DFT results

| Compound | Space group | System | Theory | Result |
|---|---|---|---|---|
| Mg<sub>2</sub>Pb<sub>4</sub>Se<sub>5</sub>Te | P-3m1, no. 164 | under biaxial strain of -1.2% in the (11-20) plane | HSE06 | computed E<sub>g</sub>^dir 0.814 eV; reciprocal of the direction-averaged inverse hole effective mass 0.158 m₀; E<sub>strained</sub> − E<sub>unstrained</sub> 2.390 meV per atom; average in-plane stress (σ<sub>xx</sub> + σ<sub>yy</sub>)/2 (tensile > 0) -1.189 GPa |
| GaBAs2 | R3m | - | r²SCAN | Θ<sub>D</sub> (elastic) 447.4 K |
| TlK<sub>2</sub>PO<sub>4</sub> | Imm2, no. 44 | - | GW (G0W0@r2SCAN) | computed band gap 5.84 eV |
| Ge2Bi2S5 | P-3m1 | +2.4% biaxial strain in the (0001) plane | r2SCAN+rVV10 | a-axis lattice constant 4.018 Å; unit-cell edge length c 15.29 Å; crystal density 5.619 g cm⁻³; mean NN distance 2.738 Å; shortest Ge–neighbor distance in the first coordination shell 2.745 Å; maximum first-shell Ge–neighbour separation r<sub>max</sub> 2.756 Å |